Computed values

Crystal	Space group	System	Theory	Remark	Result
TiB<sub>2</sub> (titanium diboride)	#191	structure type AlB<sub>2</sub>, tensile axis ∥ [0001], other σ<sub>ij</sub> = 0	r2SCAN meta-GGA	-	tensile Cauchy stress σ at a strain of 1% 4.32 GPa; tensile Cauchy stress σ at a strain of 2.5% 10.5 GPa; tensile Cauchy stress σ at a strain of 5% 20.0 GPa; tensile Cauchy stress σ at a strain of 7.5% 28.6 GPa; tensile Cauchy stress σ at a strain of 10% 36.1 GPa; tensile Cauchy stress σ at a strain of 12.5% 42.5 GPa
Pd (palladium)	#225	under [100] uniaxial tensile stress	DFT (PBEsol)	past the first instability in r2SCAN	tensile Cauchy stress σ at a strain of 37.5% 28.4 GPa; tensile Cauchy stress σ at a strain of 40% 28.3 GPa; tensile Cauchy stress σ at a strain of 42.5% 28.0 GPa; tensile Cauchy stress σ at a strain of 45% 27.6 GPa
VN (vanadium nitride)	#225	under [110] uniaxial tensile stress	r2SCAN meta-GGA	in r2SCAN the structure is unstable, or nearly so, even before it's strained	tensile Cauchy stress σ at a strain of 45% 56.7 GPa; tensile Cauchy stress σ at a strain of 47.5% 55.9 GPa
Co (cobalt)	#225	under [110] uniaxial tensile stress	RPBE	-	tensile Cauchy stress σ at a strain of 1% 2.46 GPa; tensile Cauchy stress σ at a strain of 2.5% 5.48 GPa; tensile Cauchy stress σ at a strain of 5% 8.72 GPa